Computed values

According to SevenNet-0 (machine-learned potential), Zr4C2NO in Cmmm, orthorhombic has a transverse wave speed cT in a polycrystalline solid of 3.897 km s⁻¹ and a ΘD (elastic) of 554.4 K.
According to TM, the (100) surface of In5GaSb6 in C2 (6.8 Å film) (remark: doubtful: it includes the strain energy of another functional's geometry) has a surface energy γ of 0.49 J m⁻².
According to HSE06, InGa7P7As in Cm has a calculated maximum gap around the Fermi energy of 2.145 eV and a calculated HOMO-LUMO energy gap ΔEHL of 2.145 eV.
At the PBEsol level, InAlSe3 in Cc shows a transverse wave speed cT in a polycrystalline solid of 1.852 km s⁻¹ and a ΘD (elastic) of 205.5 K.
At the BEEF-vdW level, the (100) surface of LaIr2In2 in I4/mmm (4.3 Å film) (remark: doubtful: it includes the strain energy of another functional's geometry) shows a surface energy γ of 0.94 J m⁻².
According to r2SCAN, a neutral native Y interstitial in Y2Zn4GaAl3 in P-4m2, tetragonal (30-atom host supercell, chemical potentials taken from the elemental phases) has an E_form of 3.88 eV.
According to PBEsol, a (110)-oriented surface of Rh5Pt3 in P4/mmm, tetragonal (5.7 Å thick) (remark: doubtful) has an electronic density of states near the Fermi level (within about 0.2 eV) of 1.599 states/eV per atom.
At the HISS level, a (110)-oriented surface of Fe2Pt3Ni in P4/mmm, tetragonal (7.6 Å thick) (remark: doubtful: it includes the strain energy of another functional's geometry) shows a surface energy γ of 1.75 J m⁻².
At the PBEsol+SOC level, a (110)-oriented surface of inverse Heusler Fe2CoAl (6.0 Å thick) shows a surface energy γ of 2.56 J m⁻².
At the HSE06 level, a Ti substitutional on Cr in rock-salt chromium nitride (1 in every 16 substituted) (remark: not the ground state) shows an electronic density of states near the Fermi level (within about 0.4 eV) of 0.065 states/eV per atom, a spin polarisation near the Fermi level of -48.10 % and a largest local spin magnetic moment μ_spin of 2.646 μ_B.
According to r2SCAN, a (100)-oriented surface of Sc2O in I41/amd, tetragonal (10.9 Å thick) has an average distance from each atom to its closest neighbor of 2.176 Å, a film thickness measured between the outermost atomic centers of 8.742 Å and a smallest interatomic separation of 2.151 Å.
At the MACE-MPA-0 (machine-learned potential) level, Ba2SiS4 (barium thiosilicate) in P21/m, monoclinic shows an average volume per atom of 28.1 Å3/atom.
According to PBEsol, Pb2FeNbO6 in Amm2, orthorhombic (remark: not the ground state) has a length of lattice vector a of 8.054 Å, a lattice constant b of 5.582 Å and a lattice parameter c of 5.626 Å.
According to HSE06, a Hg substitutional on Al (next to 3 Al and 8 Cu) in eta2-AlCu (Hg doping level: 10%) has an electronic density of states near the Fermi level (within about 0.4 eV) of 0.188 states/eV per atom.
At the PET-MAD-S 1.6 (machine-learned potential) level, a (010)-oriented surface of B4NP2As in Cm, monoclinic (6.1 Å thick) shows a surface energy γ of 0.57 J m⁻².
According to HSE06, a neutral vacancy on the In sublattice (site 1 of 2) in In2S3 (indium sulfide) in Fddd, orthorhombic (40-atom simulation cell) has a calculated HOMO-LUMO energy gap ΔEHL of 0.716 eV, a net μ_spin per cell of 3 μ_B and a largest local spin magnetic moment μ_spin of 0.604 μ_B.
According to PET-OMAD-S (machine-learned potential), the (10-10) surface of TaAu5 in P-62m (12.8 Å film) has a surface energy γ of 1.50 J m⁻².
According to PBEsol, a (11-20)-oriented surface of ZrAgAl in P-6m2, hexagonal (9.0 Å thick) has a surface energy γ of 1.74 J m⁻².
According to r2SCAN, CrTiHfN3 in P3m1 (remark: not the ground state) has a calculated band gap of 0.00 eV.
According to HSE06, InGa3P3As in Pm has a Ga–neighbour distance averaged over the 4 closest atoms of 2.407 Å.
According to r2SCAN, a neutral Ti-on-Zn antisite in Ti4Zn in I4/mmm (25-atom cell) has an electronic density of states near the Fermi level (within about 0.4 eV) of 1.256 states/eV per atom.
According to PBEsol, a (100)-oriented surface of MgHg4SeTe4 in Imm2, orthorhombic (4.6 Å thick) has an ionization energy of 5.11 eV.
At the HSEsol+SOC level, a (010)-oriented surface of TeO2 (tellurium dioxide) in Fdd2, orthorhombic (7.9 Å thick) shows an ionization energy of 7.16 eV.
At the r2SCAN level, Ge8SiC in Imm2, orthorhombic shows an electronic density of states near the Fermi level (within about 0.4 eV) of 0.068 states/eV per atom.
According to PBEsol, La6BiSbO6 in Cm, monoclinic has an E_f of -2.87 eV atom⁻¹.
At the PET-OMAD-S+D3(BJ) (machine-learned potential) level, In4SiCS2 in I-42m shows an average volume per atom of 22.9 Å3/atom.
According to OFR2, a (001)-oriented surface of VNiGe in Pnma, orthorhombic (3.5 Å thick) has an electronic density of states near the Fermi level (within about 0.2 eV) of 0.968 states/eV per atom.
According to r2SCAN+D3(BJ), a sheet of CdSbO2F in P21/m (1 layer) has an ionization energy of 6.35 eV.
At the r2SCAN+rVV10+SOC level, a Ti substitutional on Sn in stannite silver zinc tin sulfide (1 in every 4 substituted) shows an energy of substitution of -2.61 eV.
According to r2SCAN, a neutral vacancy on the Nb sublattice in Nb2CrIr9 in P4/mmm, tetragonal (48-atom host supercell, chemical potentials taken from the elemental phases) has an E_form of 4.64 eV.
At the r2SCAN+D3(BJ)-ATM+SOC level, the (010) surface of Ru2PtCuAl2 in Cmmm (12.6 Å film) shows a workfunction of 4.93 eV.
At the HSE06 level, delta-Al3Ni2 shows an electronic density of states near the Fermi level (within about 0.4 eV) of 0.219 states/eV per atom.